Computed values

a-SnO<sub>2</sub>-In<sub>2</sub>O<sub>3</sub>-Ga<sub>2</sub>O<sub>3</sub> (17.1 mol% In<sub>2</sub>O<sub>3</sub> and 14.5 mol% Ga<sub>2</sub>O<sub>3</sub>, balance SnO<sub>2</sub>) / r2SCAN+rVV10 (remark: a learned potential made the glass) / vibrational specific heat (harmonic, T = 500 K): 0.455 J/(g K) / vibrational specific heat (harmonic, T = 600 K): 0.470 J/(g K)
a-Te<sub>46</sub>Se<sub>40</sub>Ge<sub>14</sub> / r2SCAN+rVV10 (remark: a learned potential made the glass) / ρ: 5.03 g/cm^3